Compound	Symmetry	Case	Functional	Remark	Result
InSb2O4Br	P4/mmm	neutral bromine vacancy (V_{Br}), 32-atom supercell	HSE	doubtful	net μ_spin per cell 0.250 μB; largest local spin magnetic moment μ_spin 0.014 μB
6R-TaSe2	R3m	La substituting for Ta (site 1 of 2), 1 in 8	mBEEF	doubtful: the cells may differ in a second way, such as a distortion that only some of them made, so their differences needn't come from the stated change	density of states within about 0.4 eV of the Fermi energy 0.455 states/eV per atom
zinc-blende tin carbide	-	-	MACE-MPA-0 (machine-learned potential)	-	volume 16.1 A^3/atom
Hf2GaN	P63/mmc	neutral O interstitial, 32-atom cell	r²SCAN-L	-	density of states within about 0.4 eV of the Fermi energy 0.302 states/eV per atom
CuRh2Zr	P4/mmm	neutral zirconium vacancy (V_{Zr}), 32-atom supercell	GGA-PBEsol	-	density of states within about 0.4 eV of the Fermi energy 0.954 states/eV per atom
Ni2La2GeSi	P4mm	-	r²SCAN	-	lattice parameter a 4.209 Å; cell parameter along the c axis 6.966 Å
Cu2YLaO4	P-3m1	(11-20)-oriented surface, 7.3 Å thick	vdW-DF3-opt2	-	electron affinity (EA) 2.20 eV
Au2Pd9Cr	P4/mmm	zinc substituting for gold (Zn_{Au}), substituted fraction x = 1/4	GGA-PBEsol	not the ground state	density of states within about 0.4 eV of the Fermi energy 1.161 states/eV per atom; spin polarization P close to the Fermi level 19.81 %; largest local spin magnetic moment μ_spin 2.728 μB
Sn2Rh4YCa	P-6m2	(11-20)-oriented surface, 8.9 Å thick	HSE12	-	density of states within about 0.2 eV of the Fermi energy 0.372 states/eV per atom
Ga5Al3N4P4	P1	-	GW (G₀W₀@r²SCAN)	-	calculated band-gap energy 1.41 eV
VTa2C2	R-3m	(11-20)-oriented surface, 4.6 Å thick	r²SCAN	-	nearest-neighbor distance averaged over all atoms 2.029 Å; film thickness (nucleus to nucleus) 3.054 Å; min. internuclear distance 1.977 Å
InSc2Y3N6	P-3m1	-	r²SCAN	-	lattice parameter a 3.351 Å; cell parameter along the c axis 16.29 Å